{"compound": "GdGa2AlO6", "space_group": "Cm", "method": "DFT (PBE)", "remark": "doubtful", "hole effective mass m_h* harmonically averaged over directions [m_e]": 1.518}
{"compound": "Cs2PtI3F3", "space_group": "Fmm2", "method": "DFT (r2SCAN)", "remark": "doubtful", "hole effective mass m_h* harmonically averaged over directions [m_e]": 0.657}
{"compound": "ScAl2InO6", "space_group": "R3", "method": "DFT (PBE)", "remark": "doubtful", "hole effective mass m_h* harmonically averaged over directions [m_e]": 4.376}
{"compound": "Na2TiMoO6", "space_group": "R3", "system": "under biaxial strain of -1.5% in the (0001) plane", "method": "rev-vdW-DF2", "remark": "doubtful", "hole effective mass m_h* harmonically averaged over directions [m_e]": 2.441}